DFT results

formula, symmetry, theory, remark, result
Ba2In2O5, Ima2, MACE-MPA-0 (machine-learned potential), -, ΔH_f -2.19 eV/atom
CdHgZnSe3, Imm2, MACE-MPA-0 (machine-learned potential), without LO-TO splitting, ω_max(Γ) 191 1/cm
ordered GaP0.6As0.4, R3m, GFN1-xTB (tight binding), -, cell volume per atom 23.0 Å^3/atom
MgMn3S4, P-4m2, PBEsol, -, mass per unit volume 3.272 g/cm3; average distance from each atom to its closest neighbor 2.344 angstrom; lattice parameter along the a axis 3.839 angstrom; unit cell dimension c 10.93 angstrom; mean S-site bond distance (CN = 4) 2.357 angstrom